Calculated properties

BaSrC3 (Cm), (100) surface; r2SCAN+rVV10 (remark: may be polar); E<sub>surf</sub>: 0.75 J/m²
Ge<sub>3</sub>MoTe<sub>3</sub>O<sub>2</sub>F<sub>16</sub> (C2); r2SCAN+rVV10; net spin moment: 0.00 μB per atom
MnIn<sub>17</sub>Ga<sub>18</sub>As<sub>35</sub>Se (Pm); r2SCAN+rVV10; density: 5.47 g/cm3; E<sub>hull</sub> (compound itself excluded from the hull): 33 meV/atom; cohesive energy: 3.34 eV per atom; N(E<sub>F</sub>): 0.00 per eV per atom
Cs3BiO3 (P213); the study of doping limits (r2SCAN+rVV10, against HSE06's band edges); n-type dopability limit below the conduction-band minimum (CBM): 0.54 eV
monoclinic AlAgCa3As2Se2 (Cc); DFT-HSE06; computed lowest direct bandgap: 2.30 eV; bandgap calculated with spin–orbit coupling (SOC): 2.23 eV; density: 4.11 g/cm3; E<sub>hull</sub> (compound itself excluded from the hull): 176 meV/atom
PaCuSi (P6<sub>3</sub>/mmc); DFT-r2SCAN; lowest formation energy of an A<sub>B</sub> + B<sub>A</sub> antisite defect pair: 1.07 eV
CsPb3O6 (Cmcm), (001) surface; DFT-r2SCAN; WF: 2.25 eV
Ca<sub>3</sub>Si<sub>8</sub>H(0001) surface (R-3m); RPBE (remark: on (0001), O next to Ca, H to Si); RPBE dissociative adsorption energy of H<sub>2</sub>O (adjacent fragments): -1.24 eV
NbXeF7 (P-1); r2SCAN+rVV10; shear modulus: 6 GPa; Young's modulus E: 16 GPa
tetragonal Mg<sub>2</sub>TiO<sub>4</sub>; DFT-r2SCAN; density: 3.55 g/cm3; E<sub>hull</sub> (compound itself excluded from the hull): 5 meV/atom; cohesive energy: 5.94 eV per atom [experiment: density = 3.52 g/cm³ (tetragonal)]
Sr3MgSi2O8 (C2/c); DFT-r2SCAN; shear modulus: 65 GPa; Young's modulus E: 163 GPa
NaSr<sub>3</sub>SbO<sub>6</sub> (C2); DFT-HSE06; computed lowest direct bandgap: 4.16 eV
AgHg (Pmma); DFT-PBEsol; formation energy: 0.01 eV per atom
Ho<sub>8</sub>Ir<sub>7</sub>Si (Pm-3m); DFT-r2SCAN (remark: 4f moments left out; the magnetic order is undecided); net spin moment: 0.00 μB per atom
Sn<sub>7</sub>Ge<sub>24</sub>TcTe<sub>32</sub> (R3m); r2SCAN+rVV10; shear modulus: 24 GPa; Young's modulus E: 59 GPa
Ag3AuRu2(SO4)6 (C2/m); DFT-r2SCAN (remark: the magnetic order is undecided); net spin moment: 0.11 μB per atom